According to r2SCAN+rVV10, a free-standing (0001) film of 4 cation layers cut from hexagonal (P-3m1) La2O3 (indexed on a 3.9 × 3.9 × 6.1 Å cell, 2×2 cell, with 3 HCl taken up on each face per 53 Å² cell) (remark: not checked against measurements; the film left that phase as it relaxed, and what it became depends on the search; the phase may yet survive in DFT; sensitive to the arrangement of H) has an average M–Cl_3c bond length at the higher-vacuum-level surface of 2.96 Å, a Bader charge averaged over Cl atoms bound to 3 cations on the face of higher vacuum level of -0.75 e, an average M–O_4c bond length at the higher-vacuum-level surface of 2.46 Å, a Bader charge averaged over O atoms bound to 4 cations on the face of higher vacuum level of -1.35 e, an average cation–OH bond length for OH coordinated to 3 cations on the higher-vacuum-level face of 2.57 Å and an average Bader charge of OH bridging 3 cations on the termination with the higher vacuum level of -0.75 e.
According to RPBE at r2SCAN's lattice, substitutional N on the O site adjacent to substitutional C on the O site in alpha-alumina (R-3c) (q = +1, point group C1) (remark: the ground state's spin is unsure) has a N-C bond distance at the defect site of 1.388 Å.
According to r2SCAN+rVV10, a metal-ferroelectric-metal stack of (111)-oriented Pca2_1 Hf0.5Zr0.5O2 and Rh(111) electrodes at zero bias (6 cation planes thick, ordered alloy, fcc Rh strained to fit the film, abrupt single-domain model, polarization counted from cubic fluorite, with 1 O added for each outermost cation at its top interface, polarized away from the top interface, planes counted from the interface that the polarization points away from) (remark: not checked against measurements) has a PDOS of cation plane 1 at the Fermi level of 0.0097 per eV per cation, a PDOS of cation plane 2 at the Fermi level of 0.00047 per eV per cation, a PDOS of cation plane 3 at the Fermi level of 2.8e-05 per eV per cation, a PDOS of cation plane 4 at the Fermi level of 0.00015 per eV per cation, a PDOS of cation plane 5 at the Fermi level of 0.0036 per eV per cation and a PDOS of cation plane 6 at the Fermi level of 0.061 per eV per cation.
According to rev-vdW-DF2, the reaction SiI3OC(CH3)(CHC(CH3)(O))* → SiI2OC(CH3)(CHC(CH3)(O))* + I* on Co/Si-terminated CoSi2(110) (remark: the saddle has no imaginary mode on a rigid slab) has a d(Si–I) at the transition state for the bond being cleaved of 2.85 Å, a q_Bader(ads) at the TS of -1.88 e and a zero-point vibrational energy correction to the forward reaction barrier of -0.03 eV.
According to DFT-r2SCAN, Co at the Mo/β-Si3N4 coincidence phase boundary, (110) plane of Mo against (0001) plane of β-Si3N4 (one impurity atom per 1.05 nm², near-coincidence match of 15:2 surface cells, in-plane rotation 19.5°, misfit accommodated by straining Si3N4 3.6% and 1.5%) (remark: not checked against measurements; an idealized interface, with no sites tried inside the Si3N4; the fracture surfaces are metastable; the parted face has a broken bond, near which the guest sits; includes a transfer of charge that parted faces wouldn't have) has a ΔE_seg^s, bulk Mo substitutional site → Si3N4 fracture surface (negative if segregation is favored) of -1.75 eV.
According to DFT-r2SCAN, migration of copper in the plane of the coincidence interface between Ir(111) and the N-terminated (111) face of TiN (16:13 surface unit cells, twist angle 13.9°, in-plane strain in TiN of 0.8% and 0.8%) (remark: this method missed its lab check; an idealized interface) has a segregation energy from the Ir lattice interior, most stable bulk site as reference (negative = stable segregation) of -0.92 eV.
At the TASK on r2SCAN+rVV10 geometries level, the short-circuited RuO2(100)/Pca2_1-Hf0.5Zr0.5O2(001)/RuO2(100) heterostructure with each electrode terminated by its O plane (8 cation planes thick, ordered alloy, rutile RuO2 strained to fit the film, abrupt single-domain model, polarization counted from cubic fluorite, with 1/2 H added for each outermost cation at its top interface) (remark: not checked against measurements; an electrode reconstructed; sensitive to spin; such voltages were far off in lab checks, mostly with the wrong sign) shows a built-in voltage Vbi (top minus bottom electron barrier, D = 0) of -0.21 V.
According to HSE06//r2SCAN+rVV10, the initially bare β-Si3N4(10-10) surface after substitution of 3 Br for each of 3.0 N atoms per nm² (in-plane supercell area: 1.32 nm2) (remark: a rebuilt layer, which a real surface needn't reach; this coverage is unstable against its neighbours, or a lower structure was missed) has a vacuum potential energy step change from the unmodified surface, relative to the deep-slab potential of -0.22 eV.
According to DFT-PBEsol, the band of the Ge-H stretch of GeH bonded to three Si (one mode per cell) at the reacting site after the step H2O(g) → OH* + H* (at neighbouring atoms of two dimers in one row (bare Ge and bare Ge)) on clean Si(001)-(2×1) surface (slab model with a cell area of 2.4 nm²) (remark: not checked against measurements; the product may have lower forms; rough, from few k-points) has an IIR per cell (in-plane, x + y) of 11 km/mol.
At the r2SCAN+rVV10 level, a shorted capacitor of wurtzite Al0.67Sc0.33N (0001) on Al(111) and under Ru(0001) (8 cation planes thick, ordered alloy with zigzag chains of the rarer cation, fcc Al and hcp Ru strained to fit the film, abrupt single-domain model) (remark: not checked against measurements) shows a lower principal strain of the bottom electrode to fit the film (positive if tensile) of 0.0 %, a higher principal strain of the bottom electrode to fit the film (positive if tensile) of 0.5 %, a lower principal strain of the top electrode to fit the film (positive if tensile) of 0.3 % and a higher principal strain of the top electrode to fit the film (positive if tensile) of 0.8 %.
According to transition-state theory on r2SCAN+rVV10, the etch step (*O)2SiF2 + HCl(g) + NH3(g) → (*O)SiClF2 + *OH + NH3(g) (HCl breaking the Si-O back bond, with NH3 as the proton's relay; once the site has reacted with 1 HF) on hydroxylated α-cristobalite SiO2(101) (4.9 OH/nm², single silanols) (lateral cell size: 1.63 nm²) (remark: this method missed its lab check on barriers; a higher saddle may lie on the way; a proton is already shared or passed in the adsorbed state; the products lie above the transition state; the saddle covers only a later part of the step) has a log10 k (k in s⁻¹, reaction from the adsorbed state, 25 °C) of -10.2, a log10 k (k in s⁻¹, reaction from the adsorbed state, 250 °C) of -0.5 and a log10 k (k in s⁻¹, reaction from the adsorbed state, 600 °C) of 4.8.
According to r2SCAN on HSE06 geometries, Si on Hf's site next to Zr on Hf's site in HfO2 (Pca21) (charge +1, spin 1/2, about C1 symmetry, nucleus: Hf with 7 O at 2.01 to 2.48 Å, 2.48 Å from the atom with the most spin) (remark: the electron may be partly the host's own) has an integrated spin magnetization in the atom's Voronoi volume of -0.004 electrons.
According to r2SCAN-D4//ωB97X-D3(BJ), the gas-phase protolysis of the aluminum complex Al(CH3CH(CH3)O)(CH3)2 by CH3OH to give Al(CH3O)(CH3)2 + CH3CH(CH3)OH (remark: the same calculation in ωB97M-V missed its lab check on activation energies; the saddle lies below the separated products) has a Δ‡H at 298 K (singlet PES, referenced to separated reactants) of -75.9 kJ mol⁻¹.
At the DFT-r2SCAN level, one boron atom introduced into the amorphous W2N structure (avg. over cells, w/o ZPE) (remark: not checked against measurements; a cell of the glass isn't fully settled; the settled glass's own saddles weren't calculated, which makes the barrier unsure; for H in metallic glasses such barriers are mostly above the measured ones; a learned potential made the glass) shows an Ea,P per atom (α-rhombohedral B as reference) of 1.58 eV.
At the DFT-r2SCAN level, CdTe (F-43m) with Li on 1.56% of the Cd sites (2.3×10²⁰ cm⁻³) (periodic array of neutral dopants, at the undoped r2SCAN+rVV10 lattice, site symmetry -43m) (remark: not checked against measurements) shows an average Li nearest-neighbor distance of 2.724 Å, an off-site displacement of the lithium atom of 0.00 Å and a mean nearest-neighbour distance at the substitution site in the pristine host of 2.822 Å.
According to DD-r2SCAN, substitutional N on the O site in cubic scandium oxide (Ia-3) (spin-polarized, total moment 1 μB at charge state +4 and 2 μB at charge state +3, not the lowest-energy structure but a metastable one at charge state +3) (remark: it has rearranged away from the named sites; one charge is never the lowest (negative U); such values missed their lab check) has an Eem for electron capture at q = +4 (vertical, if radiative) of 1.68 eV, a vertical absorption energy for exciting an electron from the defect at charge +3 to the conduction band of 4.07 eV, a vertical luminescence energy for valence-band hole capture, initial defect charge +3 of 2.64 eV and a vertical valence-band-to-defect transition energy, initial charge +4 of 5.03 eV.